First-principles data

The point defect La_Hf in HfO2 (space group Pca21) (charge 0, spin 1/2, about C1 symmetry, nucleus: O with 1 O at 2.08 Å and 4 Hf at 2.19 to 2.32 Å, 2.08 Å from the atom with the most spin) was studied in r²SCAN on HSE06 geometries (remark: a lower, rearranged state exists; the electron may be partly the host's own; in a test radical the isotropic part was over 25% off the all-electron value), where its Fermi contact hyperfine coupling a_iso of ¹⁷O equals -83.7 MHz and its anisotropic ¹⁷O hyperfine coupling constant b (A∥ = a + 2b) equals -61.3 MHz.
Within HSE06, Zn on Al's site next to a vacancy of Al in alpha-Al2O3 (space group R-3c) (charge -1, spin 3/2, about C1 symmetry, nucleus: O with 3 Al at 1.82 to 2.01 Å and 1 Zn at 2.13 Å, 5.6 Å from the atom with the most spin) (remark: the ground state is unsure) is found to have a Fermi contact hyperfine coupling a_iso of ¹⁷O of -8.43 MHz, an anisotropic ¹⁷O hyperfine coupling constant b (A∥ = a + 2b) of -5.77 MHz, a nuclear quadrupole coupling constant of ¹⁷O of 2.44 MHz, a quadrupolar asymmetry parameter ηQ of 0.45, a Voronoi spin population of the atom of 0.099 electrons and an integrated s spin density inside the atomic PAW sphere of 0.004 electrons.